tetragonal Y₂PdPtGa₄Al₈ (space group I4/mmm, No. 139) by GGA-PBEsol → volume per atom 18 A^3/atom
beta-KrF₂ (space group P4₂/mnm, No. 136), at p = 2 GPa by r²SCAN+D3(BJ) → volume per atom 18 A^3/atom
hexagonal YZn₂Al (space group P6₃/mmc, No. 194) by PET-MAD-S 1.6 (machine-learned potential) → formation energy -0.4 eV atom⁻¹
monoclinic Co₂PdNi₆ (space group C2/m, No. 12) by HSE06 (remark: doubtful: the cell isn't fully relaxed) → formation energy -0.1 eV atom⁻¹
Ti3AuIn2 (space group P4/mmm), +3% biaxial strain in the (001) plane, other dimensions held by rSCAN → density of states within about 0.2 eV of the Fermi energy 0.910 states/eV per atom
monoclinic Mg₂Ni₁₀As₃P (space group C2, No. 5), +3% isotropic strain within the (010) plane by HSE06 → computed bandgap 0.0 eV
monoclinic Bi₆S₂Te₇ (space group C2/m, No. 12) by GFN1-xTB (tight binding) → volume per atom 28 A^3/atom
tetragonal AuCu₂Al (space group P4/mmm, No. 123) by HSE06 → density of states within about 0.2 eV of the Fermi energy 0.236 states/eV per atom, Fermi-surface average of v_F 13.64 10⁵ m/s
monoclinic FePt₅ (space group C2/m, No. 12) by MEAM (force field) → minimum optical phonon frequency ω_min at the Γ point (imaginary modes negative) 86.72 cm⁻¹
AuCu3-type PuAl₃, (001) in-plane biaxial strain of +4.5%, no out-of-plane cell relaxation by WC → computed bandgap 0.0 eV
3R-CaSi2 (space group R-3m) by GGA-PBEsol → bulk modulus B_0 65 GPa
α-O by LDA → max. atomic spin moment m_s 1.000 μB